r2SCAN predicts that a Dy-on-Y substitution (site 2 of 2) in hexagonal YInO3 (P63cm, No. 185) (substitution level 1/6) has a net μ_spin per cell of 5 μ_B and a largest single-site spin moment (m_max) of 4.833 μ_B.

r2SCAN predicts that an Ag-on-Ti substitution in Ti4O5 (I4/m, No. 87) (substitution level 1/16) has an energy of substitution of 4.54 eV.